rosiaite (PbSb$_{2}$O$_{6}$), (0001)-plane biaxial strain: -1% by DFT (PBEsol) → strain normal to the (0001) plane 1.180 %
L1₁-ordered CuPt, (0001)-plane biaxial strain: +3% by DFT (PBEsol) → strain normal to the (0001) plane -2.450 %